formula & space group & method & net magnetic moment [μB per atom] \\
\hline
V2WCr2 & Cmcm & r2SCAN & 0.10 \\
monoclinic TlMnTiTe$_{3}$ & P2$_{1}$/m, #11 & r2SCAN+rVV10 & 0.00 \\
monoclinic Ba$_{2}$YFeO$_{5}$ & P2$_{1}$/c, #14 & r2SCAN+U & 0.00 \\
tetragonal Mg$_{2}$ZrNi & P4mm, #99 & r2SCAN & 0.10 \\
tetragonal Ti$_{2}$CrIr$_{2}$AuAl$_{2}$ & P$\bar{4}$m2, #115 & r2SCAN & 0.13 \\
monoclinic Ti$_{8}$CN$_{2}$ & C2/m, #12 & r2SCAN & 0.00 \\
tetragonal Mn$_{2}$Pd$_{9}$Cu & P4/mmm, #123 & r2SCAN & 0.00 \\
monoclinic ZrV$_{3}$Rh$_{6}$ & P2$_{1}$/m, #11 & r2SCAN & 0.23 \\
CaFe2NpO6 & P1 & r2SCAN+U & 0.10 \\
tetragonal Ti$_{2}$Co$_{3}$ & I4/mmm, #139 & r2SCAN & 0.63 \\
Cs2LiNp2S6 & C2/m & r2SCAN+rVV10 & 0.45 \\
tetragonal Sr$_{5}$Au$_{2}$Sn & I4/mcm, #140 & r2SCAN & 0.03 \\
Cs2ReI2Cl4 & I4/mmm & r2SCAN+rVV10 & 0.00 \\
rhombohedral Nb$_{2}$MnCo$_{3}$ & R$\bar{3}$m, #166 & r2SCAN & 0.00 \\
monoclinic CaAc$_{2}$VO$_{6}$ & P2$_{1}$/c, #14 & r2SCAN+U & 0.00 \\
triclinic MnTi$_{3}$Sb$_{2}$(PO$_{4}$)$_{6}$ & P1, #1 & r2SCAN+U & 0.08 \\